Computed values

Calculations on the reaction GeFCl(g) → GeCl(g) + F(g) with B2GP-PLYP-D3(BJ)//ωB97X-D3(BJ) (remark: not checked against measurements) yield an energy required to break the bond at T = 0 K of 5.42 eV.

Calculations on the gas-phase dissociation GaMe2(iBu) → GaMe(iBu) + CH3 with B2GP-PLYP-D3(BJ)//ωB97X-D3(BJ) (remark: not checked against measurements) yield an energy required to break the bond at T = 0 K of 3.17 eV.

With B2GP-PLYP-D3(BJ)//ωB97X-D3(BJ), we obtain for the gas-phase dissociation GaH2(SiMe3) → GaH2 + SiMe3 (remark: not checked against measurements) an energy required to break the bond at T = 0 K of 2.97 eV.

With CCSD(T)//ωB97X-D3(BJ), we obtain for the reaction SiH2(OH2)(g) → SiH2(g) + H2O(g) (remark: not checked against measurements) an energy required to break the bond at T = 0 K of 0.53 eV.

Calculations on the gas-phase dissociation Me2S2 → CH3SS + CH3 (parent molecule: dimethyl disulfide) with PBE0-D3(BJ)//ωB97X-D3(BJ) (remark: not checked against measurements) yield an energy required to break the bond at T = 0 K of 2.40 eV.

Calculations on the gas-phase dissociation ZnMe(OEt) → ZnMe + OEt with PBE0-D3(BJ)//ωB97X-D3(BJ) (remark: not checked against measurements; a structure keeps a stray imaginary mode) yield an energy required to break the bond at T = 0 K of 3.49 eV.

Calculations on the gas-phase dissociation WOI → WI + O with PBE0-D3(BJ)//ωB97X-D3(BJ) (remark: not checked against measurements) yield an energy required to break the bond at T = 0 K of 7.26 eV.

Calculations on the gas-phase dissociation Zn(NEt2)2 → Zn(NEt2) + NEt2 with PBE0-D3(BJ)//ωB97X-D3(BJ) (remark: not checked against measurements) yield an energy required to break the bond at T = 0 K of 3.00 eV.

Calculations on the gas-phase dissociation SiMe3(NMe2) → SiMe2(NMe2) + CH3 with B2GP-PLYP-D3(BJ)//ωB97X-D3(BJ) (remark: not checked against measurements) yield an energy required to break the bond at T = 0 K of 3.77 eV.

Calculations on the reaction GeF4(NH3)(g) → GeF3(NH3)(g) + F(g) with PBE0-D3(BJ)//ωB97X-D3(BJ) (remark: not checked against measurements) yield an energy required to break the bond at T = 0 K of 5.16 eV.

With PBE0-D3(BJ)//ωB97X-D3(BJ), we obtain for the gas-phase dissociation IrCp(C2H4)2 → Ir(C2H4)2 + Cp (remark: not checked against measurements) an energy required to break the bond at T = 0 K of 3.74 eV.

With ωB97M-V//ωB97X-D3(BJ), we obtain for the reaction C2F3Cl(g) → CF2CCl(g) + F(g) (parent molecule: chlorotrifluoroethylene) (remark: not checked against measurements) an energy required to break the bond at T = 0 K of 5.11 eV.

Calculations on the reaction WCl3(OH)(g) → WCl2(OH)(g) + Cl(g) with B2GP-PLYP-D3(BJ)//ωB97X-D3(BJ) (remark: not checked against measurements) yield an energy required to break the bond at T = 0 K of 3.83 eV.

With B2GP-PLYP-D3(BJ)//ωB97X-D3(BJ), we obtain for the reaction SnHF2(g) → SnHF(g) + F(g) (remark: not checked against measurements) an energy required to break the bond at T = 0 K of 3.43 eV.

Calculations on the gas-phase dissociation W(CO)4(SMe2) → W(CO)4 + Me2S with PBE0-D3(BJ)//ωB97X-D3(BJ) (remark: not checked against measurements) yield an energy required to break the bond at T = 0 K of 1.77 eV.

With B2GP-PLYP-D3(BJ)//ωB97X-D3(BJ), we obtain for the gas-phase dissociation Zr(CF3)(OMe)3 → Zr(CF3)(OMe)2 + OCH3 (remark: not checked against measurements) an energy required to break the bond at T = 0 K of 5.05 eV.

Calculations on the reaction NiHF(g) → NiF(g) + H(g) with r²SCAN-D4//ωB97X-D3(BJ) (remark: not checked against measurements; an electronic state is unsure) yield an energy required to break the bond at T = 0 K of 2.97 eV.

With ωB97M-V//ωB97X-D3(BJ), we obtain for the gas-phase dissociation GaOBr → GaBr + O (remark: not checked against measurements) an energy required to break the bond at T = 0 K of 2.94 eV.

Calculations on the reaction GeH3(NCO)(g) → GeH3(g) + NCO(g) with r²SCAN-D4//ωB97X-D3(BJ) (remark: not checked against measurements) yield an energy required to break the bond at T = 0 K of 3.99 eV.

With ωB97M-V//ωB97X-D3(BJ), we obtain for the reaction MoCl4(NH2)(g) → MoCl4(g) + NH2(g) (remark: not checked against measurements) an energy required to break the bond at T = 0 K of 2.04 eV.

With CCSD(T)//ωB97X-D3(BJ), we obtain for the reaction PtCl2(g) → PtCl(g) + Cl(g) (remark: not checked against measurements) an energy required to break the bond at T = 0 K of 3.56 eV.

With ωB97M-V//ωB97X-D3(BJ), we obtain for the gas-phase dissociation BOF2 → BF2 + O (remark: not checked against measurements) an energy required to break the bond at T = 0 K of 5.79 eV.

With r²SCAN-D4//ωB97X-D3(BJ), we obtain for the gas-phase dissociation GaHEt → GaH + C2H5 (remark: not checked against measurements) an energy required to break the bond at T = 0 K of 1.29 eV.

Calculations on the gas-phase dissociation MoCl3Br2 → MoCl2Br2 + Cl with B2GP-PLYP-D3(BJ)//ωB97X-D3(BJ) (remark: not checked against measurements) yield an energy required to break the bond at T = 0 K of 2.04 eV.

Calculations on the reaction AlF(OH)2(g) → AlF(OH)(g) + OH(g) with PBE0-D3(BJ)//ωB97X-D3(BJ) (remark: not checked against measurements) yield an energy required to break the bond at T = 0 K of 5.23 eV.

Calculations on the gas-phase dissociation NbO2F → NbO2 + F with ωB97M-V//ωB97X-D3(BJ) (remark: not checked against measurements) yield an energy required to break the bond at T = 0 K of 6.16 eV.

With ωB97M-V//ωB97X-D3(BJ), we obtain for the gas-phase dissociation Hf(OMe)3(SMe) → Hf(OMe)2(SMe) + OCH3 (remark: not checked against measurements) an energy required to break the bond at T = 0 K of 5.19 eV.

Calculations on the gas-phase dissociation Ni(CO)2(SMe2) → Ni(CO)2 + Me2S with ωB97M-V//ωB97X-D3(BJ) (remark: not checked against measurements) yield an energy required to break the bond at T = 0 K of 1.07 eV.

With PBE0-D3(BJ)//ωB97X-D3(BJ), we obtain for the gas-phase dissociation GeMe3(OPh) → GeMe2(OPh) + CH3 (remark: not checked against measurements) an energy required to break the bond at T = 0 K of 3.31 eV.

With B2GP-PLYP-D3(BJ)//ωB97X-D3(BJ), we obtain for the reaction SO2Cl2(g) → SOCl2(g) + O(g) (remark: not checked against measurements) an energy required to break the bond at T = 0 K of 3.90 eV.

With ωB97M-V//ωB97X-D3(BJ), we obtain for the gas-phase dissociation IrOF3 → IrOF2 + F (remark: not checked against measurements) an energy required to break the bond at T = 0 K of 2.83 eV.

Calculations on the gas-phase dissociation SiHMe2Cl → SiHMeCl + CH3 with PBE0-D3(BJ)//ωB97X-D3(BJ) (remark: not checked against measurements) yield an energy required to break the bond at T = 0 K of 3.79 eV.